{"formula": "aluminium nitride", "case": "complex of a Zr dopant on an Al site and an Y dopant on an Al site, charge -1, spin 1, about Cs symmetry, nucleus: Al with 4 N at 1.80 to 1.92 Å, 3.23 Å from the atom with the most spin, mean of 2 alike", "xc": "DD-PBE0 on HSE06 geometries", "remark": "sensitive to the k-mesh; the isotropic part lacks core polarization", "²⁷Al Fermi contact coupling A_iso [MHz]": 9.25, "axial part b of the aluminum-27 hyperfine interaction (A∥ = A_iso + 2b) [MHz]": 0.60}